Calculated properties

Calculations on Fr3SnBr5 (space group C2/c) with HSE06 yield a calculated minimum direct band gap of 3.57 eV.